DFT results

With optB88-vdW, we obtain for NbZr3O8 (I4/mmm, no. 139) (remark: doubtful) a mean density of states in a window of roughly ±0.4 eV centred on E_F of 0.339 states/eV per atom.

With HSE06, we obtain for titanium orthosilicate (TiSiO4) (F-43m, no. 216) a computed E_gap of 5.9 eV.

With PBEsol, we obtain for TaMo3C4 (Pm-3m) a ν (Hill average) of 0.276, a longitudinal wave speed c_L in a polycrystal of 7.657 km s⁻¹, a polycrystalline shear wave velocity of 4.261 km s⁻¹ and an elastic Debye temperature θ_D of 646.7 K.

Calculations on ordered Hf0.25Ti0.75O2 (P-4m2, no. 115) with PBEsol yield a V/N of 12 Å³/atom.